Simulation summary

Co4GeSi3 in #146, under 16 GPa | GFN1-xTB (tight binding) | lowest zone-center optical phonon frequency (negative if imaginary): 163.5 cm⁻¹
Cd2SSe in #156, ε_[0001] = +1.5%, uniaxial | PBE | lowest zone-center optical phonon frequency (negative if imaginary): 37.55 cm⁻¹
AlGa3N3Sb in #156 | MACE-MPA-0 (machine-learned potential) | lowest zone-center optical phonon frequency (negative if imaginary): 38.93 cm⁻¹
Pt2Si2Th in #139, (100) in-plane biaxial strain of -2.4% | PET-MAD-S 1.6 (machine-learned potential) | lowest zone-center optical phonon frequency (negative if imaginary): 39.61 cm⁻¹